DFT results

Within HSE06 hybrid DFT, a F–Sc defect pair (F_C–Sc_Si) in 4H-carborundum (4H polytype, charge +1, spin 1/2, on the hexagonal site of C and the quasi-cubic site of Si, about Cs symmetry, nucleus: Si with 3 C at 1.85 to 1.86 Å, with the most spin) (remark: the isotropic part lacks core polarization) is found to have an isotropic ²⁹Si hyperfine coupling a of -197 MHz and an axial ²⁹Si hyperfine coupling b (A∥ = a + 2b) of -59.3 MHz.